Simulation summary

Compound	Case	Theory	Remark	Result
amorphous In-Ga oxide (In:Ga = 2:1)	In atom (bonded to 6 O at 2.06 to 2.34 Å), defect-free, quenched sample 7	r²SCAN	such values missed their lab check, which had only other elements; a learned potential made the glass	quadrupole coupling C_Q of ¹¹⁵In -316 MHz; field-gradient asymmetry η 0.77
amorphous form of In$_{2}$O$_{3}$	In atom (bonded to 6 O at 2.11 to 2.27 Å), quenched sample no. 5, free of defects	r²SCAN	such values missed their lab check, which had only other elements; a learned potential made the glass	quadrupole coupling C_Q of ¹¹⁵In -142 MHz; field-gradient asymmetry η 0.45
indium zinc oxide (amorphous, 5 In per 1 Zn)	In atom (with a share of the trapped electrons; neighbours O at 2.11, 2.14, 2.19 and 2.27 Å; nearest metal In at 2.87 Å; 4.05 Å from the defect) at interstitial H (charge -1; as a hydroxyl; nearest metals Zn at 2.5 Å, Zn at 2.6 Å, In at 2.7 Å, In at 2.7 Å and In at 2.8 Å)	HSE06 on r2SCAN geometries	such values missed their lab check, which had only other elements; a learned potential made the glass; it may ionize in a larger cell; metals trap two of the electrons, and in HSE06 such forms are almost never as stable as charge +1	quadrupole coupling C_Q of ¹¹⁵In 211 MHz; field-gradient asymmetry η 0.35
indium zinc oxide (amorphous, 2 In per 1 Zn)	In atom (bonded to 5 O; 3.64 Å from the defect) at interstitial H (charge -1; as a hydroxyl; nearest metals In at 2.4 Å, In at 2.5 Å, Zn at 2.6 Å, In at 2.7 Å and In at 2.8 Å)	HSE06 on r2SCAN geometries	such values missed their lab check, which had only other elements; a learned potential made the glass; it may ionize in a larger cell; metals trap two of the electrons, and in HSE06 such forms are almost never as stable as charge +1; includes a lasting rearrangement of the glass; the sign means little, as η is near 1	quadrupole coupling C_Q of ¹¹⁵In -116 MHz
amorphous In-Ga-Zn oxide (In:Ga:Zn = 3:2:1)	In atom (bonded to 6 O at 2.04 to 2.31 Å), defect-free, quenched sample 4	r²SCAN	such values missed their lab check, which had only other elements; a learned potential made the glass	quadrupole coupling C_Q of ¹¹⁵In 106 MHz; field-gradient asymmetry η 0.80
amorphous 3:1:1 indium-gallium-zinc oxide	In atom (bonded to 5 O; to 6 O without the defect; 2.50 Å from the defect) at an O vacancy (charge +2; the missing O was bonded to 2 In and 2 Zn; nearest metals Zn at 2.2 Å, In at 2.5 Å, Zn at 2.6 Å, In at 2.7 Å and Zn at 3.6 Å)	LAK on r2SCAN geometries	such values missed their lab check, which had only other elements; a learned potential made the glass	quadrupole coupling C_Q of ¹¹⁵In -291 MHz
amorphous 4:1:1 indium-gallium-zinc oxide	In atom (bonded to 5 O; 3.60 Å from the defect) at interstitial H (charge +1; as a hydroxyl; nearest metals In at 2.5 Å, Zn at 2.5 Å, In at 2.6 Å, In at 2.8 Å and In at 3.0 Å)	LAK on r2SCAN geometries	such values missed their lab check, which had only other elements; a learned potential made the glass; the sign means little, as η is near 1	quadrupole coupling C_Q of ¹¹⁵In 190 MHz
amorphous In-Ga oxide (In:Ga = 3:1)	In atom (bonded to 6 O; 3.96 Å from the defect) at interstitial H (charge -1; as H on metal; nearest metals Ga at 1.7 Å, In at 2.0 Å, Ga at 2.6 Å, In at 3.6 Å and Ga at 3.7 Å)	LAK on r2SCAN geometries	such values missed their lab check, which had only other elements; a learned potential made the glass; usually not the lowest form at this charge	quadrupole coupling C_Q of ¹¹⁵In -170 MHz